Simulation summary

crystal & space group & case & theory & bulk modulus B [GPa] \\
\hline
RuCu2Al3 & P-3m1 & - & PET-OMat-S (machine-learned potential) & 144 \\
LaCu5 & F-43m & - & DFT-HSE06 & 89 \\
Zn7Se5Te2 & R3m & - & MACE-MPA-0 (machine-learned potential) & 51 \\
Fe3PtNi12 & P4/mmm & - & EAM (force field) & 172 \\
Zr6O2N & P-31m & lattice fixed to that of Zr6C2N & DFT-PBEsol & 140 \\
Hg2SnSiP4 & I-4 & - & DFT-r2SCAN & 74 \\
Cr2Mo5 & C2/m & - & DFT-PBEsol & 275 \\
MnCo4MgAl2 & Pmmm & - & PET-OMat-S (machine-learned potential) & 154 \\
CdSiCl6 & R-3 & - & DFT-PBEsol & 33 \\
CaScAgTe3 & Cmcm & - & PET-OMAD-S (machine-learned potential) & 42 \\
RuMnIr6 & P4/mmm & - & PET-OMat-S (machine-learned potential) & 276 \\
InTlH6 & Fm-3m & - & DFT-r2SCAN & 46 \\
CoPd2 & I4/mmm & - & PET-OMat-S (machine-learned potential) & 154 \\
Ti2PtPdGa2 & P-6m2 & - & SevenNet-l3i5 (machine-learned potential) & 158 \\
Ba2Os2O7 & Fd-3m & - & PET-OMat-S (machine-learned potential) & 160 \\
CdNi4Ga3 & R-3m & - & MACE-MPA-0 (machine-learned potential) & 130 \\
Nb2PtNiCu2Al2 & P-4m2 & - & DFT-PBEsol & 189 \\
Mn5Ge3 & I4/mcm & - & SevenNet-l3i5 (machine-learned potential) & 58 \\
ZrMn6GaSn5 & P-6m2 & lattice fixed to that of ZrMn6GaPb5 & DFT-r2SCAN & 48 \\
ZrTaNb6 & Amm2 & - & DFT-PBEsol & 168 \\
BaFeNiP2 & F222 & - & MACE-MPA-0 (machine-learned potential) & 93 \\
BeHg3Te4 & P-4m2 & - & SevenNet-0 (machine-learned potential) & 40 \\
Ni3Zn3Ga2 & Pmmm & - & MACE-MPA-0 (machine-learned potential) & 128 \\
Sc2FeCo3 & R-3m & - & DFT-PBEsol & 113 \\